Computed values

formula, case, functional, remark, quadrupole coupling C_Q of ¹⁷O [MHz], field-gradient asymmetry η
amorphous InGaZnO4 (cooled at 3 K/ps), "O atom (bonded to 1 In and 3 Zn; 2.98 Å from the defect) at an O vacancy (charge +2; the missing O was bonded to 1 In, 1 Ga and 1 Zn; nearest metals Zn at 2.3 Å, Zn at 2.8 Å, Ga at 3.0 Å, Ga at 3.0 Å and In at 3.2 Å)", DFT (r2SCAN), such values missed their lab check; a learned potential made the glass, -2.95, 0.61